First-principles data

Q: What does r²SCAN give for the (H_i–C_Si) defect complex in beta-silicon nitride (P6_3/m, no. 176) (charge +1, C1 symmetry)?
A: The length of the defect's H-N bond is 1.005 Å, the d(H···N) from the defect H to the closest acceptor it faces is 2.077 Å, the average C–N bond length over 3 bonds to the defect C is 1.396 Å and the net μ_spin is 0 μB.

Q: What does r2SCAN+rVV10//rev-vdW-DF2 give for the reaction NH* + O* → OH* + N* on Mo(321) (remark: the same calculation in rev-vdW-DF2 missed its lab check)?
A: The reaction barrier referenced to the separately adsorbed reactants is 1.00 eV.

Q: What does r2SCAN ΔSCF give for an In atom (with a share of the trapped electrons; neighbours O at 2.16, 2.19, 2.48 and 2.56 Å; nearest metal Ga at 2.61 Å; 1.82 Å from the defect) at an O vacancy holding one H (charge -1; as H on metal; the missing O was bonded to 3 Ga; nearest metals Ga at 1.6 Å, In at 1.8 Å, Ga at 2.1 Å, Ga at 3.1 Å and Ga at 3.4 Å) in amorphous InGaO_x (In/Ga = 1/5) (remark: not checked against measurements; a learned potential made the glass; metals trap two of the electrons, and in HSE06 such forms are almost never as stable as charge +1; without the cell's charged background, about 0.2 eV higher per unit of positive charge)?
A: The In 3d BE shift vs. mean In BE of the defect-free film is -0.62 eV.

Task: estimate the r²SCAN result for a Ga atom (neighbours O at 1.84, 1.85, 1.86 and 1.95 Å; nearest metal Ga at 3.20 Å; 1.86 Å from the defect) at an O vacancy (charge +2; the missing O was bonded to 1 In and 2 Ga; nearest metals Ga at 1.9 Å, Ga at 2.0 Å, In at 2.4 Å, Ga at 3.3 Å and Ga at 3.5 Å) in low-density a-InGaZnO4 (ρ = 4.75 g/cm³) (remark: such values missed their lab check; a learned potential made the glass).
Answer: ⁷¹Ga QCC (C_Q) 18.0 MHz and ηQ 0.53

Q: What does HSE06 on r2SCAN geometries give for an O atom (bonded to 1 In and 2 Zn; 3.63 Å from the defect) at an O vacancy (charge +2; the missing O was bonded to 2 In, 1 Ga and 1 Zn; nearest metals Ga at 2.1 Å, In at 2.4 Å, In at 2.5 Å, Zn at 2.7 Å and In at 3.0 Å) in In-Ga-Zn oxide (amorphous, 4:2:3 metal atomic ratio) (remark: such values missed their lab check; a learned potential made the glass)?
A: The C_Q(¹⁷O) is 5.71 MHz.

Q: What does r2SCAN+rVV10 give for Ni-doped, O-deficient tetragonal ZrO2 (P42/nmc) with Ni on 9.38% of cation sites and compensating vacancies on 4.69% of O sites (stress-free, one quasi-random Zr29Ni3O61 cell)?
A: The crystal density is 5.963 g cm⁻³ and the effective polar phonon wavenumber is 250 cm-1.

Q: What does PBEsol give for W on In's site in zinc-blende InP (F-43m) (charge +1, 2 unpaired electrons)?
A: The d_W–P (4 nearest P) is 2.35 Å and the spring constant along the W–P axis for each of the 4 nearest P atoms is 10.2 eV/Å².

Task: estimate the HSE06+rVV10 on r2SCAN+rVV10 geometries result for a lone Nb atom on a free-standing graphene membrane with a divacancy, 4 of its perimeter carbon atoms being replaced by O (remark: the same calculation in r2SCAN+rVV10 missed its lab check).
Answer: transition-state energy relative to the isolated atom, for passage through the sheet -2.78 eV and energy at the through-sheet saddle point with respect to an adatom on the defect-free sheet -1.58 eV